Simulation summary

crystal	system	theory	remark	oxygen-17 quadrupolar coupling C_Q [MHz]
low-density non-crystalline InGaZnO4 (mass density 4.75 g/cm³)	O atom (bonded to 1 In and 2 Ga; 3.79 Å from the defect) at an O vacancy holding two H (charge 0; as two H on metals; the missing O was bonded to 1 In and 3 Zn; nearest metals Zn at 1.9 Å, In at 2.0 Å, Zn at 2.1 Å, Zn at 2.9 Å and Zn at 3.1 Å)	HSE06 on r2SCAN geometries	such values missed their lab check; a learned potential made the glass	5.20